Simulation summary

Formula & Symmetry & Case & Functional & Remark & Result \\
\hline
Hf$_2$S (dihafnium sulfide) & No. 194 & +2.4% biaxial strain in the (10-10) plane, other dimensions held & PBEsol & - & elastic strain energy 22.44 meV/atom; average in-plane stress (tensile positive) 7.487 GPa \\
PtK$_2$S$_2$ & No. 71 & +1% biaxial strain in the (010) plane & PBEsol & - & elastic strain energy 1.412 meV/atom; average in-plane stress (tensile positive) 0.951 GPa \\
ZrS$_2$ (zirconium(IV) sulfide) & No. 166 & +1% biaxial strain in the (0001) plane & r2SCAN+D3(BJ) & - & elastic strain energy 2.331 meV/atom; average in-plane stress (tensile positive) 1.604 GPa \\
GaInBP$_3$ & No. 156 & -2% uniaxial strain along [0001] & PBEsol & - & elastic strain energy 4.659 meV/atom; σ (uniaxial, tension positive) -3.919 GPa \\
wolframite-type InVO4 & P2/c & +1.5% biaxial strain in the (100) plane, other dimensions held & PET-OMat-S (machine-learned potential) & - & elastic strain energy 5.551 meV/atom; average in-plane stress (tensile positive) 4.982 GPa \\
Ni$_4$N (tetranickel nitride) & No. 221 & -0.8% biaxial strain in the (001) plane & PET-OMat-S (machine-learned potential) & - & elastic strain energy 1.543 meV/atom; average in-plane stress (tensile positive) -3.028 GPa \\
Sr3PbSe4 & P4/mmm & -0.5% biaxial strain in the (001) plane & SevenNet-0+D3(BJ) (machine-learned potential) & - & elastic strain energy 0.519 meV/atom; average in-plane stress (tensile positive) -0.571 GPa \\
tetragonal Cd4SSeTe2 & No. 111 & +4.5% [001]/[100] shear strain & PET-OMAD-S+D3(BJ) (machine-learned potential) & - & elastic strain energy 3.333 meV/atom; τ 0.812 GPa \\
wurtzite AlN & P63mc & -1% uniaxial strain along [0001] & MEAM (force field) & - & elastic strain energy 0.765 meV/atom; σ (uniaxial, tension positive) -2.319 GPa \\
CdZnMg$_2$Te$_4$ & No. 6 & +2.4% biaxial strain in the (001) plane, other dimensions held & AM05 & - & elastic strain energy 9.577 meV/atom; average in-plane stress (tensile positive) 1.815 GPa \\
Mg$_2$H$_2$O$_3$ & No. 164 & -3% uniaxial strain along [11-20], other dimensions held & PET-OMAD-S+D3(BJ) (machine-learned potential) & - & elastic strain energy 5.281 meV/atom; σ (uniaxial, tension positive) -7.113 GPa \\
AlGaCaSe$_2$S$_2$ & No. 4 & +0.8% biaxial strain in the (010) plane & r2SCAN+D3(BJ)-ATM & - & elastic strain energy 1.135 meV/atom; average in-plane stress (tensile positive) 0.926 GPa \\
α-elemental boron & - & +1.5% uniaxial strain along [11-20] & MACE-MPA-0 (machine-learned potential) & - & elastic strain energy 1.219 meV/atom; σ (uniaxial, tension positive) 3.574 GPa \\
Bi$_2$Na$_2$O$_2$SSe & No. 99 & +1.5% uniaxial strain along [001] & OFR2 & - & elastic strain energy 0.780 meV/atom; σ (uniaxial, tension positive) 1.147 GPa \\
Al$_2$PAsO$_8$ & No. 65 & +3.6% shear strain between [001] and [100] & PBEsol & - & elastic strain energy 7.888 meV/atom; τ 8.210 GPa \\
Al$_2$CaTe$_4$ & No. 125 & +1% biaxial strain in the (001) plane, other dimensions held & r2SCAN & - & elastic strain energy 1.217 meV/atom; average in-plane stress (tensile positive) 0.597 GPa \\
A15 triniobium germanide & - & +3% uniaxial strain along [001], other dimensions held & r2SCAN & doubtful & elastic strain energy 7.755 meV/atom \\
1T-vanadium(IV) sulfide & No. 164 & +2.4% uniaxial strain along [11-20], other dimensions held & LDA & doubtful & elastic strain energy 5.755 meV/atom; σ (uniaxial, tension positive) 4.807 GPa \\
Ti$_2$In$_2$O$_7$ & No. 12 & -2% biaxial strain in the (001) plane & optB88-vdW & - & elastic strain energy 6.773 meV/atom; average in-plane stress (tensile positive) -3.908 GPa \\
c-boron monoarsenide & - & +2.25% shear strain between [110] and [001] & r2SCAN+rVV10 & - & elastic strain energy 3.416 meV/atom; τ 3.562 GPa \\
SnPbTe$_2$ & No. 160 & +2.4% uniaxial strain along [1-100] & r2SCAN & - & elastic strain energy 2.263 meV/atom; σ (uniaxial, tension positive) 0.858 GPa \\
tetragonal Cs2ZnF5 & P4/mmm & +2% biaxial strain in (001), no Poisson relaxation & MACE-MPA-0 (machine-learned potential) & - & elastic strain energy 2.463 meV/atom; average in-plane stress (tensile positive) 0.766 GPa \\
Ta$_2$ZrC & No. 65 & -1% biaxial strain in the (001) plane & PET-OMat-S (machine-learned potential) & - & elastic strain energy 4.389 meV/atom; average in-plane stress (tensile positive) -4.281 GPa \\
Mg$_2$SSe & No. 115 & -1.2% uniaxial strain along [001] & vdW-DF2 & - & elastic strain energy 0.466 meV/atom; σ (uniaxial, tension positive) -0.369 GPa \\
Pt$_4$Ti$_3$ & No. 139 & +1.6% uniaxial strain along [100] & MEAM (force field) & - & elastic strain energy 0.489 meV/atom; σ (uniaxial, tension positive) 0.592 GPa \\
Li2O & Fm-3m & +1.6% biaxial strain in the (110) plane & PBEsol & - & elastic strain energy 2.391 meV/atom; average in-plane stress (tensile positive) 2.906 GPa \\
HgCa$_2$F$_6$ & No. 71 & +2.4% biaxial strain in the (001) plane, other dimensions held & PET-MAD-S 1.6 (machine-learned potential) & - & elastic strain energy 9.257 meV/atom; average in-plane stress (tensile positive) 4.265 GPa \\
ZrRb$_2$Cl$_2$Br$_4$ & No. 12 & +2% uniaxial strain along [010] & r2SCAN & - & elastic strain energy 0.942 meV/atom; σ (uniaxial, tension positive) 0.447 GPa \\
MgNbVO2F8 & Cm & +3.6% uniaxial strain along [100], other dimensions held & BEEF-vdW & - & elastic strain energy 2.322 meV/atom; σ (uniaxial, tension positive) 1.767 GPa \\
Hf$_3$Ge$_3$N$_8$ & No. 166 & +1.5% biaxial strain in the (11-20) plane & r2SCAN & - & elastic strain energy 6.490 meV/atom; average in-plane stress (tensile positive) 5.881 GPa \\
In4GaP3Sb2 & R3m & +1.6% biaxial strain in the (11-20) plane & BLYP+D3 & - & elastic strain energy 4.208 meV/atom; average in-plane stress (tensile positive) 1.365 GPa \\
HgAg$_2$GeSSe$_3$ & No. 8 & -0.5% biaxial strain in the (001) plane & r2SCAN & - & elastic strain energy 0.179 meV/atom; average in-plane stress (tensile positive) -0.222 GPa \\